Al2Zr3 in P4/mbm, no. 127 | r2SCAN | mean interband ε2 from 800 to 2500 nm 23
kagome metal Bi5Ti3Cs | r²SCAN+rVV10 | mean interband ε2 from 800 to 2500 nm 14
Sn2Au2Ba3 in C2/m, no. 12 | r2SCAN | mean interband ε2 from 800 to 2500 nm 15
LiCuAu2 in P4/mmm | r2SCAN | mean interband ε2 from 800 to 2500 nm 39
PtTi3C in R-3c, no. 167 | r2SCAN | mean interband ε2 from 800 to 2500 nm 33
SnNbSb in Fddd, no. 70 | r2SCAN | mean interband ε2 from 800 to 2500 nm 25
Ti4CP2 in Pbam, no. 55 | r2SCAN | mean interband ε2 from 800 to 2500 nm 34
InPt4Rh4 in I4/mmm, no. 139 | r2SCAN | mean interband ε2 from 800 to 2500 nm 67
Sn4As2P in I-42m | r²SCAN+rVV10 | mean interband ε2 from 800 to 2500 nm 13
SmNiIn in P-62m | r2SCAN | mean interband ε2 from 800 to 2500 nm 29
In2Au8Cu in C2/m, no. 12 | r2SCAN | mean interband ε2 from 800 to 2500 nm 36
Bi2RuZr6 in P-62m, no. 189 | r2SCAN | mean interband ε2 from 800 to 2500 nm 36
TbFe2Si2 in I4/mmm | r2SCAN | mean interband ε2 from 800 to 2500 nm 27
FeZn2Ga in I4/mmm | r2SCAN | mean interband ε2 from 800 to 2500 nm 35
AgMnTi2 in P4/mmm, no. 123 | r2SCAN | mean interband ε2 from 800 to 2500 nm 36
NiZrHfAs in P21/m, no. 11 | r2SCAN | mean interband ε2 from 800 to 2500 nm 33